- alpha-aluminium oxide [R-3c], vacant O site paired with Si substituting for Al, charge 0, spin 1/2, about C1 symmetry, nucleus: O with 1 Si at 1.78 Å and 3 Al at 1.86 to 2.03 Å, 1.78 Å from the atom with the most spin: HSE06 (remark: this charge is never the stable one) p-projected spin magnetization within the atom's PAW sphere 0.018 electrons
- the reaction CHCHCH* → CHCHC* + H* on Rh(211): RPBE//rev-vdW-DF2 (remark: not checked against measurements) reaction energy at infinite separation of the adsorbed species -0.58 eV
- amorphous HfO2 film surface with an areal OH density of 6.7/nm², tetrakis(tert-butoxo)hafnium adsorbed on a full inhibitor layer of acetylacetone (enol) (bound by Hacac + OH* → C5H7O2* + H2O; 3.3 per nm²), 1.19 nm² cell: r2SCAN+rVV10 (remark: not checked against measurements; crowded by its periodic images; one patch of a glass that a learned potential made) ΔE_ads for the molecularly adsorbed state (negative = stable) -1.02 eV
- underdense amorphous InGaZnO4 of density 5.24 g/cm³, Zn atom (bonded to 4 O; 3.59 Å from the defect) at an O vacancy (charge +2; the missing O was bonded to 1 In, 1 Ga and 1 Zn; nearest metals Zn at 2.2 Å, Ga at 3.0 Å, Zn at 3.4 Å, In at 3.4 Å and Zn at 3.4 Å): r2SCAN (remark: not checked against measurements; a learned potential made the glass; the structure isn't a minimum in HSE06; includes a lasting rearrangement of the glass; without the cell's charged background, about 0.2 eV higher per unit of positive charge; with the core hole its sign may differ) initial-state Zn 1s core-level shift (CLS) from the mean Zn binding energy in the defect-free film 0.00 eV, Zn 1s binding energy shift in the initial-state approximation, relative to the same atom without the defect -0.24 eV
- RbAg5Se3 [P4/nbm], r2SCAN structure: r2SCAN + Boltzmann transport with a constant mean free path (remark: this method missed its lab check; its Fermi surface is small, so slight doping could change this greatly; the bands' parts of the mean Hall coefficient nearly cancel, so unequal scattering could change even its sign; so anisotropic that a polycrystal's value can lie far from the mean) apparent carrier concentration from the magnitude of the mean Hall coefficient at 295 K 0.0588 ×10²² cm⁻³, 295 K Hall mobility per nm of MFP 2.33 cm²/(V s)
- atomic O adsorbed on fluorinated wurtzite ZnO(0001), with 5.6 bridging F per nm², coverage 0.92 per nm²: r2SCAN+rVV10 (remark: not checked against measurements; the slab has an unscreened polarization field; a bond of the surface opens) adsorption energy, defined as E(adsorbate/surface) − E(surface) − E(free adsorbate) -2.09 eV, Ead referenced to 0.5 O2 0.74 eV
- beta-trisilicon tetranitride, silicon–nitrogen divacancy, charge +1, spin 1, on the N site with 3 Si at a mean 1.73 Å, about C1 symmetry, nucleus: N with 2 Si at 1.64 Å, 3.09 Å from the atom with the most spin: PBEsol on HSE06 geometries isotropic ¹⁴N hfcc 15.3 MHz, nitrogen-14 anisotropic hyperfine parameter (A∥ − a)/2 3.32 MHz, CQ(¹⁴N) -0.96 MHz, atomic spin population (Voronoi partitioning) 0.223 electrons
- (10-14) surface of MgCl2, reaction MgBr2* → Mg vacancy + MgBr2(g) at a top Mg atom (originally bonded to 5 Cl), 1.56 nm² cell: ωB97M-V//r2SCAN+rVV10 (remark: not checked against measurements) desorption energy (E_des) of the etch product 3.26 eV
- unimolecular decomposition GaHF2⁻ → H + GaF2⁻ in vacuum: ωB97M-V//ωB97X-D3(BJ) (remark: not checked against measurements) ΔE_diss(0 K) 1.42 eV
- two H trapped at one O vacancy in amorphous In–Ga–Zn–O with an In:Ga:Zn cation ratio of 10:1:1, mean over sites: HISS + transition-state theory with r2SCAN prefactors (remark: a learned potential made the glass; not checked against measurements; in r2SCAN it would probably ionise first at some sites) log₁₀ Γ (Γ in s⁻¹), minimum-barrier H hop between metal sites, charge 0, T = 100 °C -0.7, log₁₀ Γ (Γ in s⁻¹), minimum-barrier H hop between metal sites, charge 0, T = 250 °C 3.2, log₁₀ Γ (Γ in s⁻¹), minimum-barrier H hop between metal sites, charge 0, T = 400 °C 5.3
- Si–Ge hydrolysis (cluster: SiF3-GeH3, model for: SiGe, reagent and solvent: water), 3 further explicit waters, in pure water, associative path: LC-ωPBE-D3(BJ)/SMD//B3LYP-D4 (remark: this method missed its lab check) ΔG of the reactant complex vs. separated reactants (25 °C) 24.1 kJ mol⁻¹, ΔG at 25 °C from the separated reactants to the first transition state (Si–O bond formation with hydrogen transfer) 56.5 kJ mol⁻¹, free energy of the adduct intermediate relative to the isolated reactants at 25 °C 12.5 kJ mol⁻¹, ΔG(TS2, Si–Ge cleavage + 2 H transfers) vs. separated reactants at 25 °C 94.3 kJ mol⁻¹, free energy of the product complex with respect to the isolated reactants at 25 °C -72.0 kJ mol⁻¹
- freestanding (101)-oriented tetragonal Hf0.5Zr0.5O2 (P42/nmc) thin film with a thickness of 5 cation layers, indexed on a 3.6 × 3.6 × 5.2 Å cell, Hf and Zr in alternate planes, with 6 H2O taken up on each face per 45 Å² cell: PBEsol on r2SCAN+rVV10 geometries (remark: the same calculation in r2SCAN+rVV10 missed its lab check) surface energy per unit area (mean of both faces, relative to the crystal and free H2O at 0 K) -0.91 J m-2, ΔE_ads per H2O vs. the bare slab (exothermic if negative) -0.999 eV